DFT results

PBEsol predicts that NaLi5O6 in Cm has a static dielectric constant of 11.
r²SCAN gives rhombohedral Lu<sub>3</sub>InC<sub>6</sub>N<sub>12</sub> in R3 (remark: doubtful: two programs disagree under PBEsol) an effective mass of electrons of 1.91 m₀.
PBEsol predicts that orthorhombic InGa<sub>4</sub>Sb<sub>5</sub> in Imm2 has a K<sub>0</sub> of 49 GPa.
rev-vdW-DF2 predicts that Pd7Ga in Fm-3m (remark: doubtful: it includes the strain energy of another functional's geometry) has a heat of formation of -0.2 eV per atom.
SevenNet-0+D3(BJ) (machine-learned potential) gives rhombohedral In<sub>7</sub>PAs<sub>6</sub> in R3m (-2% uniaxial strain along [11-20]) a V/N of 28 Å³ per atom.
PBEsol predicts that tetragonal Ca<sub>2</sub>RuZnO<sub>6</sub> in I4/m has a lowest ω<sub>opt</sub>(Γ) (< 0 if imaginary) of -133.2 cm^-1.
PET-OMat-S (machine-learned potential) predicts that orthorhombic Cs<sub>2</sub>TeS<sub>2</sub> in Cmc2<sub>1</sub> has an isotropic shear modulus μ (Hill approximation) of 5.71 GPa, a Hill Young's modulus E<sub>H</sub> of 14.86 GPa, a Poisson's ratio (Voigt–Reuss–Hill average) of 0.301, a longitudinal acoustic velocity (polycrystalline average) of 2.270 km s⁻¹, a transverse sound velocity v<sub>t</sub> of the polycrystalline aggregate of 1.211 km s⁻¹ and a θ<sub>D</sub> from the mean sound velocity of 118.8 K.
PBEsol gives monoclinic Ba<sub>2</sub>CuAgCd<sub>2</sub>S<sub>5</sub> in Cm a heat of formation of -1.1 eV per atom.
PBEsol predicts that MgSbSe2I in C2/m (+0.8% uniaxial strain along [100]) has a static dielectric constant of 28.
TPSS gives rhombohedral Sr<sub>4</sub>As<sub>2</sub>HBr in R-3m an effective mass of electrons of 0.70 m₀.
PET-OMat-S+D3(BJ) (machine-learned potential) gives rhombohedral SrCdAsI in R-3m a lowest ω<sub>opt</sub>(Γ) (< 0 if imaginary) of 27.09 cm^-1.
PET-OMAD-S (machine-learned potential) gives orthorhombic NbInGa in Cmcm a K<sub>0</sub> of 120 GPa.